Simulation summary

Task: estimate the PET-OMAD-S (machine-learned potential) result for a substitutional Mg impurity at the Ti site (MgTi) (15-fold site) in Ti3Co2NiSi3 (Amm2, No. 38) (1-in-12 replacement).
Answer: substitution energy 1.61 eV

Task: estimate the DFT-PBE result for SnGe4CSi14 (P1).
Answer: average electron effective mass 0.29 mₑ

Task: estimate the PBE0 result for TaVSb2O10 (Cm, No. 8) (remark: doubtful: it includes the strain energy of another functional's geometry).
Answer: enthalpy of mixing ΔH_mix from the Pm end members TaSbO5 and VSbO5 -5.600 meV/atom

Task: estimate the DFT-PBEsol result for the (110) face of Si (H-passivated thin film, t = 5.8 Å) (remark: doubtful: it includes the strain energy of another functional's geometry).
Answer: excess energy per unit surface area vs. the bulk and free H2 molecules 0.179 J m-2

Task: estimate the DFT-PBEsol result for the (10-10) face of ordered Sn0.25Si0.25Ge0.5 (P6_3mc, No. 186) (H-passivated thin film, t = 10.7 Å).
Answer: ionisation energy 4.35 eV

Q: What does PBE+rVV10L give for a neutral Li interstitial (Li_i) in InAl2As3 (P3m1, No. 156) (24-atom host supercell, chemical potentials taken from the elemental phases) (remark: doubtful: it includes the strain energy of another functional's geometry)?
A: The formation energy E_f is 0.25 eV.

Task: estimate the DFT-PBE result for a (11-20)-cut slab of CrNbC2 (roughly 7 angstroms thick, using the ordered phase's crystallographic axes, outermost chromium atoms replaced by hafnium) (remark: doubtful).
Answer: mean nearest-neighbour (NN) spacing 2.076 angstrom, geometric thickness (center to center of the outermost atoms) 6.135 angstrom and first-neighbor distance from a substitutional site to the film's host atoms 2.161 angstrom

Q: What does DFT (LDA) give for a substitutional F impurity at the O site (FO) (site 4 of 4) in ScTaO4 (Pc, No. 7) (6.25% F doping)?
A: The cell length a is 4.961 angstrom, the b is 5.036 angstrom, the cell length c is 5.122 angstrom, the average distance from the dopant site to its 3 nearest neighbors is 2.126 angstrom and the relative variation of the volume per atom is 0.909 %.

Task: estimate the WC result for a neutral Li interstitial (Li_i) in β-MoSi2 (27-atom cell, Mo-rich growth conditions) (remark: doubtful: it includes the strain energy of another functional's geometry).
Answer: formation energy E_f 4.87 eV

Task: estimate the DFT-PBEsol result for Sc2InN3 (P-3m1, No. 164).
Answer: computed bandgap 0.97 eV

Task: estimate the vdW-DF-C09 result for the (110) face of ScVSi4 (F222, No. 22) (thickness t = 6.3 Å).
Answer: electronic DOS in a window of about ±0.2 eV centered on the Fermi energy 0.480 states/eV per atom

Q: What does MACE-MPA-0 (machine-learned potential) give for a neutral Zn-site vacancy (VZn) (4-fold site) in NaScZn4N4 (P2/m, No. 10) (30-atom host supercell, chemical potentials taken from the elemental phases)?
A: The formation energy E_f is 1.04 eV.

Q: What does DFT-PBEsol give for the (11-20) face of Cs2TiCl3Br3 (R3m, No. 160) (thickness t = 7.4 Å)?
A: The surface energy is 0.09 J m-2.

Task: estimate the DFT-r2SCAN result for the (001) face of TiO2(B) (thickness t = 6.3 Å).
Answer: surface energy 0.62 J m-2
As measured, TiO2 (rutile, P42/mnm) has a mean surface energy of 2.2 J/m² (anhydrous surface).

Q: What does DFT-PBE give for Cd3In (R-3m, No. 166)?
A: The electronic DOS in a window of about ±0.2 eV centered on the Fermi energy is 0.378 states/eV per atom and the ⟨vF⟩ is 10.27 10⁵ m/s.

Task: estimate the DFT (LDA) result for the (110) face of half-Heusler NiMnSb (F-43m, No. 216) (thickness t = 6.2 Å) (remark: doubtful: it includes the strain energy of another functional's geometry).
Answer: surface energy 1.74 J m-2

Q: What does SevenNet-0 (machine-learned potential) give for a neutral Cd interstitial in defect chalcopyrite CdIn2Se4 (I-4) (35-atom cell, from the pure elements)?
A: The formation energy E_f is -0.72 eV.

Task: estimate the LDA (VWN) result for Pd5Pt3GeSi7 (Pm, No. 6).
Answer: electronic DOS in a window of about ±0.4 eV centered on the Fermi energy 0.279 states/eV per atom

Q: What does DFT-r2SCAN give for the (010) face of ordered Ag2Se0.5Te0.5 (Pc, No. 7) (thickness t = 4.3 Å)?
A: The ionisation energy is 5.24 eV.

Task: estimate the r2SCAN+rVV10 result for a sheet of CdI2-type FeBr2 (P-3m1) (4 layers).
Answer: mean nearest-neighbour (NN) spacing 2.604 angstrom, geometric thickness (center to center of the outermost atoms) 21.68 angstrom and average layer-to-layer distance 6.233 angstrom

Task: estimate the DFT-PBEsol result for the (001) face of PdSb2 (Pa-3, No. 205) (thickness t = 13.1 Å) (remark: doubtful: it includes the strain energy of another functional's geometry).
Answer: surface energy 0.74 J m-2

Q: What does DFT-r2SCAN give for a neutral Si-site vacancy (VSi) in CoNiSi4 (P4/mmm, No. 123) (24 atoms per supercell)?
A: The electronic DOS in a window of about ±0.4 eV centered on the Fermi energy is 0.287 states/eV per atom.

Q: What does PBE+D3(BJ) give for a neutral Se vacancy (site 1 of 3) in NbMoSSe3 (P3m1) (24-atom cell, from the pure elements)?
A: The formation energy E_f is 2.52 eV.

Q: What does rSCAN give for Ca2HfRuO6 (I4/m, No. 87) (remark: doubtful: it includes the strain energy of another functional's geometry)?
A: The ΔHf is -2.87 eV/atom.